Computed values

compound, case, theory, remark, result
near-interfacial As vacancy in the HfO2/GaAs(001) heterostructure (Ga-terminated substrate), "1.8 Å into the GaAs from interface 1, the upper cation-terminated (001) face of GaAs against HfO2, site bonded to 4 Ga", r2SCAN, one site in one model; the same calculation in HSE06 missed its lab check, +1/0 CTL relative to the GaAs VBM 0.61 eV; 0/-1 CTL relative to the GaAs VBM 0.68 eV
P vacancy near the pseudomorphic In0.5Ga0.5P/GaAs(001) interface, "depth in In0.5Ga0.5P = 3.5 Å relative to interface 1, first-shell neighbours 2×Ga, 2×In", TASK, one site in one model; includes a wider rearrangement of the stack; not converged with the cell's size; the same calculation in HSE06 missed its lab check, -1/-3 CTL relative to the GaAs VBM 1.34 eV